triclinic Cd2HgS2Se in P1, #1 by HSE06+D3(BJ) → V/N 22.1 Å³ per atom
tetragonal MnCo2In3 in P4/mmm, #123 by r²SCAN (remark: doubtful) → V/N 16.2 Å³ per atom
ZrTa2TiB4 in Pmm2 by r²SCAN → V/N 11.6 Å³ per atom
MgCN2 in R-3m, at 4 GPa by MACE-MPA-0 (machine-learned potential) → V/N 11.1 Å³ per atom
TlHgFCl2 in P21/m by r²SCAN+rVV10 → V/N 24.6 Å³ per atom
tetragonal SrMg6Ga2 in P4/mmm, #123 by SCAN → V/N 23.4 Å³ per atom
tetragonal AuIn3P2Te2 in P-4m2, #115 by GGA-PBEsol → V/N 28.9 Å³ per atom
tetragonal Sc2NbAlC in P4/mmm, #123 by LDA → V/N 16.3 Å³ per atom
tetragonal SrLa2S2F4 in I4/mmm, #139, ε_biax = -0.5% in the (001) plane by HISS+SOC → V/N 17.9 Å³ per atom
orthorhombic TiWPtAl3 in Amm2, #38 by r²SCAN+SOC → V/N 15.0 Å³ per atom
orthorhombic Co9Cu2Pd in Immm, #71 by GGA-PBEsol → V/N 11.0 Å³ per atom
rhombohedral Hf2GaC in R3m, #160 by GGA-PBEsol → V/N 15.9 Å³ per atom